## Ac1 Ba14 Bi6 In6 O42 Ta1 [R-3]
r²SCANh results
calculated E_gap: 2.14 eV

## Ca1 N9 [P-1]
r2SCAN meta-GGA results
magnetization M: 0.00 Bohr magnetons per atom